{"compound": "a-InGaZnO₄ (cooled at 270 K/ps) with interstitial H", "method": "HSE06", "remark": "a learned potential made the glass; not checked against measurements; in r2SCAN it would probably ionise first at some sites", "spread (1σ) over sites in the smallest single-hop diffusion barrier of H among the cations, charge state -1 [eV]": 0.35}
{"compound": "an O vacancy holding one H in amorphous In-Zn oxide (In:Zn = 1:5)", "method": "HISS", "remark": "a learned potential made the glass; not checked against measurements; in r2SCAN it would probably ionise first at some sites", "standard deviation over sites of the lowest single-hop barrier, charge +1, from H on metal to a hydroxyl [eV]": 0.26}